Computed values

HSE predicts that LaNbS₄ (C2/c, #15) has a theoretical bandgap of 0.99 eV.